Calculated properties

1. Y$_{2}$C$_{2}$IBr, two-dimensional (2D) nanosheet: rev-vdW-DF2 average DOS within approximately ±0.4 eV of the Fermi level 0.255 states/eV per atom
2. NbPtSSe3 (P3m1): r2SCAN average DOS within approximately ±0.4 eV of the Fermi level 0.388 states/eV per atom